crystal & symmetry & lab value & functional & remark & formation energy [eV per atom] \\
\hline
Au$_2$Sn$_3$ & P6$_3$/mmc, hexagonal & - & DFT-r2SCAN & - & -0.09 \\
SrAuBi$_2$ & P4/nmm, tetragonal & - & DFT-r2SCAN & - & -0.53 \\
Y$_2$Se$_2$Te & Immm, orthorhombic & - & DFT-r2SCAN & - & -2.04 \\
PtSbSe & Pmn2$_1$, orthorhombic & - & DFT-PBEsol & - & -0.42 \\
Y$_5$Pd$_4$Ga & P4/mmm, tetragonal & - & DFT-HSE06 & doubtful: it includes the strain energy of another functional's geometry & -0.97 \\
Sc$_2$Ir$_3$Zn & P$\bar{3}$m1, trigonal & - & r2SCAN+SOC & - & -0.82 \\
CePdAl3 & I4mm & - & PET-OMat-S (machine-learned potential) & - & -0.66 \\
ZrTi$_6$N$_7$ & R$\bar{3}$m, rhombohedral & - & SOGGA & doubtful: it includes the strain energy of another functional's geometry & -1.93 \\
La$_2$YScO$_6$ & P2$_1$/c, monoclinic & - & DFT-PBEsol & - & -3.60 \\
HfZrTi$_2$Ni$_4$Si$_4$ & Cm, monoclinic & - & DFT-r2SCAN & - & -0.32 \\
Ba3Ga2Si4 & C2/m & - & PET-OMat-S (machine-learned potential) & - & -0.41 \\
ordered In$_{0.25}$Ga$_{0.75}$Sb & Pm$\bar{3}$m, cubic & - & SevenNet-0 (machine-learned potential) & - & 0.02 \\
Ba$_4$AgZn & P4/mmm, tetragonal & - & r2SCAN+SOC & - & -0.16 \\
CoNiPt$_2$Se$_8$ & P1, triclinic & - & PET-OMat-S (machine-learned potential) & doubtful: it includes the strain energy of another functional's geometry & -0.33 \\
HfSn$_7$B$_4$N$_4$ & Cm, monoclinic & - & AM05 & doubtful: it includes the strain energy of another functional's geometry & 0.18 \\
Co$_3$NiSe$_2$S$_6$ & C2/m, monoclinic & - & PET-OMat-S (machine-learned potential) & doubtful: it includes the strain energy of another functional's geometry & -0.29 \\
stibnite antimony(III) sulfide & Pnma, orthorhombic & formation enthalpy = -151.4 kJ/mol, or -0.3138 eV/atom (stibnite, 298.15 K) & MS1 & doubtful: it includes the strain energy of another functional's geometry & -0.21 \\
MnZnCr$_3$AlSe$_8$ & R3m, rhombohedral & - & DFT (LDA) & doubtful: it includes the strain energy of another functional's geometry & -0.41 \\
InNiO$_3$ & Pnma, orthorhombic & - & DFT-PBEsol & doubtful & -1.19 \\
Sc$_5$Ag$_4$Al & P4/mmm, tetragonal & - & DFT-r2SCAN & - & -0.33 \\
Sc$_3$Pd$_2$ & P4/mbm, tetragonal & - & PET-MAD-S 1.6 (machine-learned potential) & - & -0.73 \\
Zn$_3$Hg$_5$Se$_4$Te$_4$ & P1, triclinic & - & PET-OMAD-S (machine-learned potential) & - & -0.29 \\
ordered GaTe$_{0.5}$Se$_{0.5}$ & Pnma, orthorhombic & - & r2SCAN+rVV10 & doubtful: it includes the strain energy of another functional's geometry & -0.52 \\
ZrPd$_2$Sb & P6$_3$/mmc, hexagonal & - & BEEF-vdW & doubtful: it includes the strain energy of another functional's geometry & -0.62 \\